DFT results

According to r²SCAN on r²SCAN+rVV10 geometries, a surface Hf atom (bonded to 4 F and 4 O; 2.2 Å below the adsorbate-free surface's top heavy atom) beside intact adsorbed AsH3 on monoclinic HfO2(-111) fluorinated to 18.3 F atoms/nm² (θ = 0.76 nm⁻²) (remark: the surface is metastable, as it has a lower form; a bond of the surface opens) has a ground-state q_Bader(Hf) of 2.73 e and a final-state Bader charge of Hf, including the core-hole charge of 2.91 e.